Ta3VSb12O32 in P1, triclinic / HSE06 / theoretical band gap: 3.2 eV
ZnIn5Al3SnN10 in P1 / r2SCAN / volume: 13 Å³ per atom